According to BLYP, In₅AlN₃As₃ (P31m, trigonal) has a density of states within about 0.4 eV of the Fermi level of 0.221 states/eV per atom.

At the r2SCAN+rVV10 level, the neutral Fe_Co defect (next to 12 Co) in FeCo₇ (Fm-3m, cubic) (32 atoms/cell) shows a density of states within about 0.4 eV of the Fermi level of 0.675 states/eV per atom, a spin polarisation near the Fermi level of -64.03 %, a net spin moment of the cell of 62.39 μB and a largest spin moment on one atom of 2.912 μB.

According to HSE, Pd₂AgCu₅ (I4/mmm, tetragonal) has a density of states within about 0.4 eV of the Fermi level of 0.229 states/eV per atom.

According to GAM, the neutral V_Ag defect in AgZnIn (P3m1, trigonal) (27 atoms/cell) (remark: doubtful) has a density of states within about 0.4 eV of the Fermi level of 0.336 states/eV per atom.

According to GGA-PBEsol, the neutral V_Al defect (12-fold site) in Ti₂CoAl₂ (I4mm, tetragonal) (25 atoms/cell) has a density of states within about 0.4 eV of the Fermi level of 0.938 states/eV per atom.

At the SCAN+rVV10 level, the neutral V_Mo defect in Ta₃W₃Mo (R3m, rhombohedral) (28 atoms/cell) shows a density of states within about 0.4 eV of the Fermi level of 0.702 states/eV per atom.

At the HSE level, TiNbWAl₅ (P4/mmm, tetragonal) shows a density of states within about 0.4 eV of the Fermi level of 0.387 states/eV per atom.

According to GGA-PBEsol, the Ti_Ta defect in HfTaC₂ (R-3m, rhombohedral) (1/7 substitution) has a density of states within about 0.4 eV of the Fermi level of 0.265 states/eV per atom.

At the r2SCAN+SOC level, a neutral Au-on-Cu antisite (13-fold site) in Au4Cu3 (I4/mmm) (35-atom cell) shows a density of states within about 0.4 eV of the Fermi level of 0.289 states/eV per atom.

At the HSE level, a neutral Sn-on-Ag antisite in Ag3SnSe3 (R-3) (28-atom cell) shows a density of states within about 0.4 eV of the Fermi level of 0.163 states/eV per atom.

At the r²SCAN level, Rh₂ZnIn₂ (P4/mbm, tetragonal) shows a density of states within about 0.4 eV of the Fermi level of 0.391 states/eV per atom.

According to DFT-LDA, ZrRuIrRh (Pmmm, orthorhombic) has a density of states within about 0.4 eV of the Fermi level of 0.995 states/eV per atom.

At the HSE level, a neutral Zn-on-Sc antisite (8-fold site) in Sc4PtZn2Ga (R-3m) (32-atom cell) shows a density of states within about 0.4 eV of the Fermi level of 0.396 states/eV per atom.

According to HSE, the Ga_Si defect in CoPdSi (P4/nmm, tetragonal) (1/8 substitution) has a density of states within about 0.4 eV of the Fermi level of 0.154 states/eV per atom and a largest spin moment on one atom of 1.577 μB.

According to GGA-PBEsol, the neutral Ca_Mg defect in CaMg₃Bi₃ (R-3, rhombohedral) (28 atoms/cell) has a density of states within about 0.4 eV of the Fermi level of 0.508 states/eV per atom.

According to HISS, the Zr_Y defect in YRh₂PtB (P2/m, monoclinic) (1/6 substitution) has a density of states within about 0.4 eV of the Fermi level of 0.256 states/eV per atom.

At the WC level, the neutral La_In defect in CaLa₂In (P4/mmm, tetragonal) (32 atoms/cell) shows a density of states within about 0.4 eV of the Fermi level of 1.232 states/eV per atom.

At the r2SCAN+D3(BJ)-ATM level, TaW₃MoN₅ (P3m1, trigonal) shows a density of states within about 0.4 eV of the Fermi level of 0.440 states/eV per atom.

According to HSE03, Lu₅Sn₃O (Fmmm, orthorhombic) has a density of states within about 0.4 eV of the Fermi level of 0.498 states/eV per atom.

According to DFT-LDA, ScTiPd₆ (P4/mmm, tetragonal) has a density of states within about 0.4 eV of the Fermi level of 0.547 states/eV per atom.

At the GGA-PBEsol level, the Zn_Sn defect in Ti₄C₂GeSn (P-6m2, hexagonal) (1/4 substitution) shows a density of states within about 0.4 eV of the Fermi level of 0.402 states/eV per atom.

At the r²SCAN level, the Lu_Yb defect in cubic Laves phase YbIr₂ (1/8 substitution) shows a density of states within about 0.4 eV of the Fermi level of 0.734 states/eV per atom.

At the r2SCAN-L level, Sc₃Ir₆Al₂Ga₁₉ (P1, triclinic) (two widely spaced dopants) shows a density of states within about 0.4 eV of the Fermi level of 0.421 states/eV per atom.

According to TASK, the neutral Ge_Au defect (5-fold site) in Sr₂Au₃Sn₄Ge (P-4m2, tetragonal) (30 atoms/cell) has a density of states within about 0.4 eV of the Fermi level of 0.282 states/eV per atom.